First-principles data

DFT (r2SCAN) predicts that Ti₃NbCo₄Cu₂ [#38] has a compression modulus of 180 GPa.
DFT (r2SCAN) predicts that a titanium-for-tantalum substitution (site 3 of 3) in HfTa₅C₆ [#12] (1 out of 15) has a unit cell dimension a of 5.494 angstrom, a lattice parameter b of 9.501 angstrom, a c-axis length of 5.489 angstrom, an average bond length at the dopant site (6 nearest neighbors) of 2.221 angstrom and a ΔV_atom/V_atom of -0.386 %.
DFT (r2SCAN) predicts that LuNiGa₂ [#63] has a mass per unit volume of 9.543 g/cm3, a ⟨dNN⟩ of 2.537 angstrom, a unit cell dimension a of 4.057 angstrom, a lattice parameter b of 9.801 angstrom, a c-axis length of 6.530 angstrom and a mean Lu–neighbor distance (13 nearest neighbors) of 3.018 angstrom.
hybrid DFT (HSE06) gives neutral thallium on the osmium site in OsTlO₃ [#148] (40 atoms/cell) (remark: doubtful: the cells may be in different spin or electronic states, so their differences needn't come from the stated change) a calculated HOMO-LUMO gap of 0.247 eV.
r²SCAN+SOC predicts that Ca₂PtAs₂(1 1 0) surface [#12] (7.9-Å-thick slab) has a mean density of states in a window of roughly ±0.2 eV centred on EF of 0.465 states/eV per atom.
DFT (PBEsol) predicts that neutral niobium on the titanium site in TiNbMoGa [#99] (32-atom host supercell, chemical potentials taken from the elemental phases) has a ΔEf of 0.52 eV.
r²SCAN+D3(BJ) gives TiSbSe₄ [#12] a mean interlayer spacing ⟨d⟩ of 6.043 angstrom.
PET-OMat-S (machine-learned potential) gives NiAgCu₂ [#166] an elastic stiffness constant C44 of 39.28 GPa, a Poisson's ratio νH in the Hill approximation of 0.345, a polycrystalline P-wave velocity of 4.629 km/s, a polycrystalline shear wave velocity of 2.252 km/s and an elastic Debye temperature θD of 319.4 K.
HISS predicts that PdCu4In [F-43m] has a mean density of states in a window of roughly ±0.4 eV centred on EF of 0.230 states/eV per atom.
PET-OMat-S (machine-learned potential) gives ordered TiNb₀.₅Ta₀.₅Co₂Si₂ [#25] (remark: doubtful: the cell and its end members may not have kept one structure) a formation energy referenced to the Pmm2 phases of Ti₃TaCo₄Si₄ and Nb₃TaCo₄Si₄ of -15.54 meV/atom.
r²SCAN+rVV10 predicts that a lead-for-thallium substitution in Tl₂ZrBr₆ [#12] (1 out of 8) (remark: doubtful: it includes the strain energy of another functional's geometry) has a substitution energy E_sub of 1.46 eV.
HSE12 predicts that a sheet of CoBr2 [P-3m1] (4 layers) has a magnetization M of 1.00 μB/atom.
PBEsol+SOC gives NdAlH₆(112̄0) surface [#166] (15.7-Å-thick slab) (remark: doubtful) a VBM depth below vacuum of 4.79 eV.
r²SCAN+SOC gives C substituting for N (site 1 of 4) in GaAl6N7 [Imm2] (14.3% C) (remark: doubtful) a cell spin magnetic moment of 0.240 μB, a highest spin magnetic moment among all atomic sites of 0.080 μB and a max. abs. orbital moment on a single atom of 0.000 μB.
DFT (r2SCAN) gives a phosphorus-for-sulfur substitution in Rh₃Bi₂S₂ [#199] (1 out of 8) a mean density of states in a window of roughly ±0.4 eV centred on EF of 0.488 states/eV per atom.
HSEsol gives Zr₄WZn₃(1 1 0) surface [#123] (9.5-Å-thick slab) a calculated energy band gap of 0.00 eV.
DFT (PBEsol) predicts that a (311) film of YbAl3 (about 8 Å thick, with Ga for the outermost Al) has a ⟨dNN⟩ of 2.757 angstrom, a separation of the outermost nuclei along the surface normal of 6.746 angstrom and a dNN between a substituted site and the rest of the film of 2.655 angstrom.
BEEF-vdW predicts that P substituting for S (site 1 of 3) in La3MnGaS7 [P63] (1 in 14) (remark: not the ground state; doubtful: it includes the strain energy of another functional's geometry) has a substitution energy E_sub of 2.55 eV.
MS-PBEl gives Zr2O2TeS [Cm] a calculated energy band gap of 0.23 eV.
DFT (r2SCAN) gives La3Ag4Sn2Ge2 [C2/m] a unit cell dimension a of 8.599 angstrom, a lattice parameter b of 15.47 angstrom, a c-axis length of 4.669 angstrom, a mass per unit volume of 7.835 g/cm3, a ⟨dNN⟩ of 2.840 angstrom and a β (conventional cell) of 122.9 °.
r²SCAN+SOC gives AgIn₈(1 1 0) surface [#139] (13.9-Å-thick slab) an electron work function of 4.19 eV.
vdW-DF-C09 predicts that Sn₆Ge₅Si [#156] has a mean density of states in a window of roughly ±0.4 eV centred on EF of 0.172 states/eV per atom.
DFT (LDA) predicts that Sc5ZrN6 [C2/m] has a calculated energy band gap of 0.00 eV.
SevenNet-0 (machine-learned potential) predicts that a chlorine-for-oxygen substitution in LiNO₃ [#15] (1 out of 18) has a substitution energy E_sub of 1.48 eV.
DFT (r2SCAN) gives a neutral vacant sulfur site (4-fold site) in Hf₄CuS₈ [#119] (26-atom host supercell, chemical potentials taken from the elemental phases) a ΔEf of 4.14 eV.
hybrid DFT (HSE06) predicts that a tungsten-for-vanadium substitution (site 1 of 3) in V₅Mo [#164] (1 out of 30) (remark: doubtful: it relaxed to a cell whose proportions differ from the given one's by over 8%) has a substitution energy E_sub of -0.15 eV.
DFT (r2SCAN) predicts that neutral palladium on the tin site (site 2 of 3) in Sr₂PdCu₃Sn₄ [#115] (30 atoms/cell) has a mean radial shift ⟨Δr⟩ of the defect's first neighbours (negative if inward) of -0.015 angstrom and a greatest distance moved by any host atom of 0.152 angstrom.
r²SCAN+SOC predicts that the (010) surface of Zr2TiN2 [C2/m] (6.9 Å film) has an electron work function of 3.39 eV.
HISS gives ordered InP₀.₂₅As₀.₇₅(1 0 0) surface [#31] (8.5-Å-thick slab) a VBM depth below vacuum of 5.63 eV.
hybrid DFT (HSE06) gives a neutral vacant zirconium site in Mg₃ZrIr₄ [#123] (32 atoms/cell) a mean density of states in a window of roughly ±0.4 eV centred on EF of 0.335 states/eV per atom.
hybrid DFT (HSE06) predicts that a selenium-for-oxygen substitution in rutile SnO₂ (dopant: Se, 6.25%) has a unit cell dimension a of 4.867 angstrom, a c-axis length of 3.231 angstrom, an average bond length at the dopant site (3 nearest neighbors) of 2.448 angstrom and a ΔV_atom/V_atom of 6.051 %.
DFT (r2SCAN) gives Cs₂PdAuO₄(0 1 0) surface [#38] (13.0-Å-thick slab) a surface energy of 0.19 J m⁻².